DFT results

When Nb7Cu [I4/mmm] is calculated with DFT-r2SCAN, the atomic volume is 17.3 Å³ per atom. We ran AM05 on Co2NiCuAl4 [Amm2] and found that its DOS within ~0.2 eV of EF is 0.499 states/eV per atom.